Computed values

Task: estimate the SCAN result for Al3B2As5 (R3m, rhombohedral) (remark: doubtful: it includes the strain energy of another functional's geometry).
Answer: formation energy from the elements -0.2 eV atom⁻¹

Task: estimate the GGA-PBEsol result for TiMnIrSn (F-43m, cubic).
Answer: average volume per atom 15 Å³ per atom

Task: estimate the HSE03 result for Ta3NbAs4O4 (P1).
Answer: electronic density of states near the Fermi level (within about 0.4 eV) 0.261 states/eV per atom

Task: estimate the BLYP result for LaPbSbO6 (P312, trigonal) (P = 10 GPa).
Answer: lowest Γ-point phonon frequency excluding acoustic modes (imaginary reported as negative) 70.77 cm⁻¹, relative permittivity εr (electronic contribution, averaged over directions) 4.506, zero-frequency electronic refractive index (directional average) 2.123 and birefringence n∥ − n⊥ relative to the optic axis -0.182

Q: What does r²SCAN give for Y3SbTe2 (P-3m1)?
A: The ρ is 6.029 g/cm^3, the mean NN distance is 3.070 Å, the lattice constant a is 4.372 Å, the unit cell dimension c is 10.71 Å and the average distance from the Y site to its 6 nearest neighbors is 3.092 Å.

Task: estimate the DFT-LDA result for ZnIn2Cl4 (C2/m).
Answer: direction-averaged hole mass mh (harmonic mean) 1.020 m0, G_Hill 14.76 GPa, modulus of elasticity (Hill average) 38.56 GPa and Poisson's ratio (Hill) 0.306

Q: What does GGA-PBEsol give for FrCsAgGaCl6 (F-43m)?
A: The average volume per atom is 26 Å³ per atom.

Q: What does PET-OMAD-S (machine-learned potential) give for LiZrPdIn (F-43m, cubic)?
A: The formation energy from the elements is -0.6 eV atom⁻¹.

Task: estimate the GGA-PBEsol result for CaAgSiGe2 (I4mm, tetragonal).
Answer: electronic density of states near the Fermi level (within about 0.2 eV) 0.248 states/eV per atom, unscreened plasma energy averaged over polarisation directions 5.399 eV, ab-plane unscreened plasma frequency 6.425 eV, c-axis Drude plasma frequency 2.214 eV, ρ0λ averaged over transport directions 18.56 10⁻¹⁶ Ω m² and ρ0λ within the basal plane 13.64 10⁻¹⁶ Ω m²

Task: estimate the rev-vdW-DF2 result for Y5Co4Cu (P4/mmm, tetragonal) (remark: doubtful).
Answer: electronic density of states near the Fermi level (within about 0.2 eV) 0.624 states/eV per atom, spin polarization ratio near the Fermi energy -5.83 % and maximum site-projected spin moment 0.768 Bohr magnetons

Q: What does GGA-PBEsol give for RbKTl2Cl4 (P2/m, monoclinic) (remark: doubtful)?
A: The direction-averaged hole mass mh (harmonic mean) is 1.623 m0.

Q: What does r²SCAN give for NaAgCdSnS4 (I-4, tetragonal)?
A: The formation energy from the elements is -0.7 eV atom⁻¹.

Task: estimate the DFT-LDA result for Ti4TaV3Mn2 (Amm2, orthorhombic).
Answer: calculated band-gap energy 0.0 eV

Q: What does Stillinger-Weber (force field) give for Zn4SSeTe2 (I-42m)?
A: The bulk elastic modulus is 82 GPa.

Q: What does MACE-MPA-0 (machine-learned potential) give for BaYTe2 (P4/mmm)?
A: The lowest Γ-point phonon frequency excluding acoustic modes (imaginary reported as negative) is 46.26 cm⁻¹.

Task: estimate the GGA-PBEsol result for Pd5AuCu2 (I4/mmm, tetragonal) (remark: doubtful).
Answer: resistivity ρ at 300 K 7 micro-ohm cm

Task: estimate the PET-OMat-S (machine-learned potential) result for HfTi3Mo2Pt2 (I4mm, tetragonal) (+2.4% (110) biaxial strain).
Answer: lowest Γ-point phonon frequency excluding acoustic modes (imaginary reported as negative) 63.65 cm⁻¹

Q: What does GGA-PBEsol give for HfSnO4 (I-4m2, tetragonal)?
A: The average volume per atom is 14 Å³ per atom.

Task: estimate the mBEEF result for TiMoPtAl5 (Pmm2, orthorhombic) (remark: doubtful: it includes the strain energy of another functional's geometry).
Answer: formation energy from the elements -0.6 eV atom⁻¹

Task: estimate the optB88-vdW result for Cu2IrAg (P4/mmm, tetragonal) (remark: doubtful).
Answer: average vF 4.740 10⁵ m/s

Q: What does HSE give for TlInSeCl6 (I-4, tetragonal) (in the TlInSeBr6 lattice)?
A: The calculated Eg (direct) is 3.637 eV.

Q: What does MACE-MPA-0 (machine-learned potential) give for AgAuCuPSe4 (I-4, tetragonal)?
A: The max. Γ phonon freq. (computed cell) is 293.5 cm⁻¹.

Task: estimate the GGA-PBEsol result for NaAgTe (Cmme, orthorhombic).
Answer: bulk elastic modulus 18 GPa

Task: estimate the GGA-PBEsol result for RuCoNiAl3 (P4mm) (-1% biaxial strain in the (001) plane).
Answer: electronic density of states near the Fermi level (within about 0.2 eV) 0.394 states/eV per atom, unscreened plasma energy averaged over polarisation directions 4.075 eV, ab-plane unscreened plasma frequency 4.354 eV, ρ0λ averaged over transport directions 15.65 10⁻¹⁶ Ω m², ρ0λ within the basal plane 13.29 10⁻¹⁶ Ω m² and ρλ product along [001] 24.24 10⁻¹⁶ Ω m²

Q: What does HSE give for CaAlGa3O7 (P1, triclinic) (-1% [010] uniaxial strain) (remark: without LO-TO splitting)?
A: The top zone-centre optical mode is 880 cm⁻¹.

Task: estimate the r²SCAN-L result for YPd2ZnGa2 (P-3m1, trigonal).
Answer: average volume per atom 18 Å³ per atom

Q: What does r²SCAN+D3(BJ) give for KSnFI2 (P21/m) (+3% biaxial strain in the (001) plane)?
A: The average volume per atom is 33 Å³ per atom.

Task: estimate the r²SCAN result for BaSr2In4O9 (R32, rhombohedral) (remark: doubtful: two programs disagree under PBEsol).
Answer: mean interatomic distance between barium and its 3 nearest neighbouring atoms 2.627 Å

Q: What does r²SCAN give for BeZn3Se4 (Pm, monoclinic) (+2.4% (010) biaxial strain)?
A: The lattice constant a is 6.586 Å, the length of lattice vector b is 3.842 Å, the unit cell dimension c is 6.947 Å, the ρ is 4.921 g/cm^3, the mean NN distance is 2.377 Å and the shortest Zn nearest-neighbour distance is 2.436 Å.

Task: estimate the TM result for HgGaCl (P3m1, trigonal).
Answer: direction-averaged hole mass mh (harmonic mean) 0.565 m0

Q: What does HSE06+D3(BJ) give for TaPt2SSe5 (P3m1, trigonal) (+0.8% (0001) biaxial strain)?
A: The electronic density of states near the Fermi level (within about 0.2 eV) is 0.229 states/eV per atom, the E_strained − E_unstrained is 1.568 meV atom⁻¹ and the direction-averaged in-plane stress σip (positive for tension) is 1.551 GPa.

Q: What does PBEsol+SOC give for HfAu (P4/mmm, tetragonal)?
A: The calculated band-gap energy is 0.0 eV.